{"formula": "Zn4TeS3", "sg": "P-43m", "xc": "WC", "energy relative to the composition-weighted average of ZnTe and ZnS in their F-43m forms [meV/atom]": 53.66}